Calculated properties

Task: estimate the DFT-PBEsol result for FeCoB2 (space group P2_1/m, monoclinic) (biaxially strained by +2.4% in the (010) plane, cell otherwise fixed) (remark: doubtful).
Answer: strain energy Es 17.63 meV per atom

Task: estimate the PET-OMat-S (machine-learned potential) result for CoNiGeSi (space group Pm) (+2% biaxial strain in the (001) plane, other dimensions held).
Answer: strain energy Es 11.20 meV per atom and mean in-plane normal stress in the tension-positive convention 6.760 GPa

Task: estimate the MACE-MPA-0 (machine-learned potential) result for CsKO (space group F-43m, cubic) (biaxially strained by +1.6% in the (111) plane, cell otherwise fixed).
Answer: strain energy Es 2.070 meV per atom and mean in-plane normal stress in the tension-positive convention 0.690 GPa

Task: estimate the non-SCC DFTB (tight binding) result for SiO2 (space group Ama2, orthorhombic) (+1% (100) biaxial strain).
Answer: strain energy Es 0.633 meV per atom and mean in-plane normal stress in the tension-positive convention 0.728 GPa